Within r2SCAN-D4//ωB97X-D3(BJ), the gas-phase ion-pair dissociation e⁻ + SnH3(OH) → SnH2(OH)⁺ + H⁻ + e⁻ (remark: not checked against measurements) is found to have a thermochemical threshold Eth(0 K) of 9.90 eV.
Within B2GP-PLYP-D3(BJ)//ωB97X-D3(BJ), dissociative electron attachment to gas-phase GeBr2 yielding Br⁻ and GeBr (remark: not checked against measurements) is found to have a thermochemical threshold Eth(0 K) of 0.20 eV.
the gas-phase dissociative electron attachment e⁻ + BOF → BO⁻ + F was studied in B2GP-PLYP-D3(BJ)//ωB97X-D3(BJ) (remark: not checked against measurements), where its thermochemical threshold Eth(0 K) equals 4.41 eV.
Within PBE0-D3(BJ)//ωB97X-D3(BJ), the gas-phase dissociative electron attachment e⁻ + GaPhCl2 → GaPhCl⁻ + Cl (remark: not checked against measurements) is found to have a thermochemical threshold Eth(0 K) of 2.29 eV.
the gas-phase dissociative ionization e⁻ + BMe2(OH) → BMe(OH) + CH3⁺ + 2 e⁻ was studied in r2SCAN-D4//ωB97X-D3(BJ) (remark: not checked against measurements), where its thermochemical threshold Eth(0 K) equals 14.22 eV.
Within ωB97M-V//ωB97X-D3(BJ), the gas-phase dissociative electron attachment e⁻ + CoHCl2 → CoHCl + Cl⁻ (remark: not checked against measurements) is found to have a thermochemical threshold Eth(0 K) of -0.94 eV.
Within r2SCAN-D4//ωB97X-D3(BJ), the gas-phase dissociative ionization e⁻ + SiH3F → SiH2F⁺ + H + 2 e⁻ (remark: not checked against measurements) is found to have a thermochemical threshold Eth(0 K) of 12.06 eV.
Within PBE0-D3(BJ)//ωB97X-D3(BJ), dissociative electron attachment to gas-phase IrOBr3 yielding O⁻ and IrBr3 (remark: not checked against measurements) is found to have a thermochemical threshold Eth(0 K) of 2.54 eV.
the RhBr(CO)2⁺ + CO + 2e⁻ channel in electron ionization of gas-phase RhBr(CO)3 was studied in r2SCAN-D4//ωB97X-D3(BJ) (remark: not checked against measurements), where its thermochemical threshold Eth(0 K) equals 10.63 eV.
Within B2GP-PLYP-D3(BJ)//ωB97X-D3(BJ), dissociative ionization of gas-phase GeFI3 by electron impact to give GeFI2⁺ + I + 2e⁻ (remark: not checked against measurements) is found to have a thermochemical threshold Eth(0 K) of 10.45 eV.
the polar dissociation of an isolated Ru(CO)2(PF3) molecule to Ru(CO)2⁺ and PF3⁻ by electron impact was studied in PBE0-D3(BJ)//ωB97X-D3(BJ) (remark: not checked against measurements), where its thermochemical threshold Eth(0 K) equals 9.29 eV.
Within r2SCAN-D4//ωB97X-D3(BJ), the gas-phase dissociative electron attachment e⁻ + Ni(PF3)4 → Ni(PF3)3⁻ + PF3 (remark: not checked against measurements) is found to have a thermochemical threshold Eth(0 K) of -0.14 eV.
Within B2GP-PLYP-D3(BJ)//ωB97X-D3(BJ), the gas-phase ion-pair dissociation e⁻ + CH3CCl3 → CH3CCl2⁺ + Cl⁻ + e⁻ (parent molecule: 1,1,1-trichloroethane) (remark: not checked against measurements) is found to have a thermochemical threshold Eth(0 K) of 7.15 eV.
the gas-phase ion-pair dissociation e⁻ + MoF4Cl → MoF4⁺ + Cl⁻ + e⁻ was studied in B2GP-PLYP-D3(BJ)//ωB97X-D3(BJ) (remark: not checked against measurements), where its thermochemical threshold Eth(0 K) equals 8.63 eV.
the gas-phase dissociative ionization e⁻ + Ge(OH)(Me-amd) → Ge(Me-amd) + OH⁺ + 2 e⁻ (Me-amd: N,N'-dimethylacetamidinato) was studied in B2GP-PLYP-D3(BJ)//ωB97X-D3(BJ) (remark: not checked against measurements), where its thermochemical threshold Eth(0 K) equals 17.06 eV.
the gas-phase dissociative electron attachment e⁻ + ReO3F → ReO2F + O⁻ was studied in r2SCAN-D4//ωB97X-D3(BJ) (remark: not checked against measurements), where its thermochemical threshold Eth(0 K) equals 4.91 eV.